crystal & symmetry & case & theory & remark & Ea of the net-transport (non-tracer) diffusivity of Ir along a at 300 °C [eV] & log10 D_Ir (cm²/s) at 100 °C, ∥ a, net transport, not tracer & log10 D_Ir (cm²/s) at 300 °C, ∥ a, net transport, not tracer & log10 D_Ir (cm²/s) at 400 °C, ∥ a, net transport, not tracer & pre-exponential factor of the net-transport (not tracer) diffusion coefficient of Ir along a [cm²/s] & Va of D_Ir parallel to the a-axis (net-transport diffusivity, not tracer) [atomic volumes] \\
\hline
orthorhombic IrSi & Pnma & 0.2 at.% excess Si & r²SCAN + transition-state theory with r²SCAN vibrations & this method missed its lab check on diffusion in compounds; the perfect crystal would probably distort at 0 K; a lower path may exist; the crystal distorts easily, so it may depend on the cell; may not be converged with the cell's size & 3.16 & -46.1 & -31.2 & -27.0 & 0.0004 & 0.74 \\